Computed values

Be2Cd4Se3Te3 (P3m1)
functional: HSE06@PBE
calculated min. direct gap: 1.090 eV

Zn3S2Se (P3m1)
functional: GW (G₀W₀@PBE)
calculated VBM–CBM gap: 2.42 eV

ordered GaSe0.5S0.5, 2D sheet
functional: revTPSS
remark: doubtful
conduction band minimum below the vacuum level: 3.80 eV

ZrTa4W3C8 (R3m), (0001)-plane biaxial strain: -0.8%
functional: PET-MAD-S 1.6 (machine-learned potential)
mean atomic volume: 11.0 Å3/atom

In4GaSb5 (Imm2), -2.4% uniaxial strain along [001]
functional: r²SCAN
mean atomic volume: 33.6 Å3/atom

Al4P2AsSb (Pmm2), +1.5% uniaxial strain along [001]
functional: GFN1-xTB (tight binding)
min. optical phonon freq. at Γ (imag. as negative): 39.16 cm⁻¹

Ga5AlAs6 (P3m1)
functional: GFN1-xTB (tight binding)
K0: 47 GPa

NaHZr2O5 (Cm)
functional: PBE+D3(BJ)
average electron effective mass: 1.33 m0

KFeTi2F11 (C2/m)
functional: r²SCAN
net spin moment: 0.27 μB/atom

InBPSb (R3m)
functional: GGA-PBEsol
average electron effective mass: 0.32 m0

ScZnAlO4 (R3m)
functional: AM05
remark: doubtful
direction-averaged hole mass mh (harmonic mean): 1.787 m0

Na6SbAsO8 (P23)
functional: SCAN
mean atomic volume: 14.1 Å3/atom